Calculations on a surface Hf atom (bonded to 6 O, and to C of the adsorbate; 1.2 Å below the adsorbate-free surface's top heavy atom) beside intact adsorbed HfCp(NMe2)3 on hydroxylated monoclinic HfO2(001), with 7.6 bridging OH per nm² (coverage 0.95 per nm²) with HSE06 ΔSCF on r²SCAN+rVV10 geometries (remark: its lab check passed, but had no case like this; partly dissociated, with a bond stretched by over 18%; its calibration, in a metal, may not carry over; at best metastable, as a reacted form is lower; less sure for a transition metal in a compound) yield a BE(Hf 4f7/2) relative to E_vac of the surface prior to adsorption (single-line experimental calibration) of 21.09 eV.